DFT results

When orthorhombic Ba5Ir2O10 (C222_1, No. 20) is calculated with r2SCAN (remark: may be too low, without LO-TO splitting), the highest lattice vibrational frequency is 712 cm-1.